{"compound": "alpha-Al2O3", "space_group": "R-3c", "system": "Al-site Ni (NiAl), 1 × 10^20 defects per cm^3, each with charge -1 and 2 unpaired electrons, no scattering by free carriers, mean over crystal directions", "method": "PBEsol (partly with r2SCAN force constants) + T-matrix and Boltzmann transport", "remark": "the same calculation in r2SCAN missed its lab check on dopants that give free carriers; the defect's scattering is probably a little low; leaves out scattering by the defect's spin or reorientation", "κ_lat at 300 K with the defect modeled as a pure force-constant perturbation [W m-1 K-1]": 34.5}